compound; case; theory; remark; result
fcc Ir(322) with a flat, clean surface; primitive surface cell; r²SCAN; -; Δd_12/d_12 -10.5 %
a-In–Ga–Zn–O with cation ratio In:Ga:Zn = 5:1:6; "Zn atom (bonded to 5 O; to 4 O without the defect; 2.95 Å from the defect) at an O vacancy holding one H (charge +1; as H on metal; the missing O was bonded to 2 In and 2 Zn; nearest metals Zn at 2.0 Å, In at 2.3 Å, Zn at 2.4 Å, In at 2.5 Å and Zn at 2.9 Å)"; r²SCAN; "not checked against measurements; a learned potential made the glass; without the cell's charged background, about 0.2 eV higher per unit of positive charge; with the core hole its sign may differ"; "initial-state Zn 1s binding energy relative to the average for zinc in the defect-free film -0.10 eV; initial-state Zn 1s core-level binding energy shift relative to the same atom in the defect-free structure -0.09 eV"
a-Al₂O₃ with an OH site density of 7.2 sites/nm²; "reaction O-[C3H9Si]* + MoOF4 → O-MoOF3* + [C3H9Si]F at a full inhibitor layer of (dimethylamino)trimethylsilane (bound by SiMe3(NMe2) + H* → SiC3H9* + C2H7N; 2.7 per nm²), less one molecule per cell,, lateral cell area 1.11 nm², under 10 Pa of gas"; transition-state theory on rev-vdW-DF2//r2SCAN+rVV10; "not checked against measurements; an unconfirmed saddle; one patch of a glass that a learned potential made; the slab has a lower form; with estimated vibrations"; log k (base 10, k in s⁻¹) for the surface reaction from the adsorbed state at 400 °C 4.7
amorphous InGaZnO4 (cooled at 270 K/ps); "O atom (bonded to 2 In, 1 Ga and 1 Zn; 2.81 Å from the defect) at an O vacancy (charge +2; the missing O was bonded to 1 In, 1 Ga and 1 Zn; nearest metals Zn at 2.0 Å, In at 2.3 Å, Ga at 2.5 Å, Zn at 3.1 Å and In at 3.3 Å)"; LAK on r2SCAN geometries; "such values missed their lab check; a learned potential made the glass"; ¹⁷O QCC (C_Q) -2.71 MHz